DFT results

r2SCAN+rVV10 run on Cu2ZnSnTeSe3 (Cm), (100) surface finished: specific surface energy = 0.52 J m-2
r2SCAN+U run on tetragonal CoK2O7V2 (#113) finished: surface oxygen vacancy formation energy = 5.06 eV
HSE06 run on monoclinic O6Sb2Te (#15) finished: formation energy from the elements = -0.94 eV atom⁻¹
r²SCAN run on tetragonal C4Nb4Ta (#87), dilute Se impurity finished: solution energy of Se on the C site = 2.26 eV, solution energy of Se on the C site at saturation = 3.60 eV, Se_C defect relaxation volume ΔV_rel = 13.2 Å³
r²SCAN run on rhombohedral CaLi3MnN3 (#148) finished: mean atomic volume = 10.8 A^3/atom
r²SCAN run on (110) B2 IrY surface finished: r2SCAN molecular adsorption energy of N2 = -0.56 eV
r²SCAN run on monoclinic Ge2NiPt (#11) finished: average energy of a set of vacancies = 0.97 eV
r²SCAN run on Ti2CuSi4 (Cmcm) finished: B0 = 140 GPa
r2SCAN+rVV10 run on monoclinic Cs2Se4Te (#12) finished: modulus of elasticity in shear = 10 GPa, Young's modulus = 25 GPa
r²SCAN run on (11-1) monoclinic Ag2CoO5 surface (#15) finished: workfunction = 6.38 eV
r²SCAN run on monoclinic As4Li5 (#12) finished: modulus of elasticity in shear = 21 GPa, Young's modulus = 53 GPa
HSE06 run on triclinic Bi2CdO4 (#2) finished: calculated min. direct gap = 3.85 eV, calculated band-gap energy (incl. SOC) = 3.33 eV
r2SCAN+U run on rhombohedral AgO6TaW (#146) finished: mean atomic volume = 12.9 A^3/atom
r2SCAN+U (on a learned potential's structures, which DFT didn't relax again where its forces were small, with any size correction from that potential's own relaxations) run on NiWO4 (P2/c) (remark: here with no correction for the supercell's size) finished: Em(V_O) along the lowest-barrier path = 1.30 eV
r²SCAN run on trigonal In2O9Sc4 (#165), point defect Mg_i finished: M_tot(host cell + one Mg atom) − M_tot(host cell) = 0.00 μB
r²SCAN run on hexagonal HLaO3Si (#190) finished: calculated density = 4.65 g/cc, formation energy ΔEcp relative to the most competing phases = 21 meV atom⁻¹, cohesion energy = 6.03 eV atom⁻¹
r2SCANh run on triclinic Al3Ga28LaO48 (#1) finished: mean atomic volume = 10.5 A^3/atom
r²SCAN run on (0001) trigonal As2Mg2Sr surface (#164) finished: specific surface energy = 0.71 J m-2
r²SCAN run on monoclinic NbPt3 (#11) finished: magnetization M = 0.00 μ_B/atom
PBEsol run on MgB7 (Imma), interstitial F (remark: may include the filling of a band) finished: binding energy of a single interstitial F atom = 1.27 eV
r²SCAN run on monoclinic Al12MoO24Se2Sr7 (#8) (remark: the magnetic order is undecided) finished: magnetization M = 0.09 μ_B/atom
HSE06 run on HoSc(BO3)2 (R-3) (remark: 4f levels left out) finished: calculated min. direct gap = 6.60 eV
derived from a search for surface states (r2SCAN) run on Sr2Ta2O7 (Cmcm) finished: surface-to-bulk band gap ratio (semilocal DFT) = 97 %
r²SCAN run on Na4BaGe2Si10B2O30 (P-1), (110) surface (remark: may be polar) finished: specific surface energy = 1.35 J m-2